Simulation summary

optB88-vdW//rev-vdW-DF2 run on Ir(acac)3* decomposition to Ir(CH3C(O)CHC(CH2)O)(acac)2* and H* over Ir(100), acac: acetylacetonate (remark: this method puts whole depositions too far uphill) finished: reaction energy relative to isolated adsorbed species, without coadsorbate interactions = -1.50 eV
LAK on r2SCAN geometries run on amorphous Ga-Zn oxide (Ga:Zn = 5:1), O atom (bonded to 1 Ga and 2 Zn; 3.36 Å from the defect) at an O vacancy holding one H (charge -1; as H on metal; the missing O was bonded to 3 Ga and 1 Zn; nearest metals Ga at 1.6 Å, Ga at 1.7 Å, Ga at 2.3 Å, Zn at 2.6 Å and Ga at 3.4 Å) (remark: such values missed their lab check; a learned potential made the glass; metals trap two of the electrons) finished: ¹⁷O NMR quadrupolar coupling parameter C_Q = 4.64 MHz
RPBE//r2SCAN+rVV10 run on BaF2(111), reaction BaCl2* → Ba vacancy + BaCl2(g) at a top Ba atom (originally bonded to 7 F), 1.48 nm² cell (remark: not checked against measurements) finished: etch product desorption energy = 4.11 eV
harmonic transition-state theory on RPBE//rev-vdW-DF2 run on decomposition of SiH3N(CH3)2* to SiH2N(CH3)2* + H* over silicon-terminated NiSi2(111) with preadsorbed nickel (15.6 atoms/nm²), 1.15 nm² of surface per periodic cell (remark: may be too fast, as any rise to the separated fragments isn't counted) finished: log10(k_f/s⁻¹) at 200 °C = 7.9, log10(k_f/s⁻¹) at 300 °C = 8.9, log10(k_f/s⁻¹) at 400 °C = 9.5, log10 γ at 300 °C, γ = reaction probability per gas-surface collision = -1.1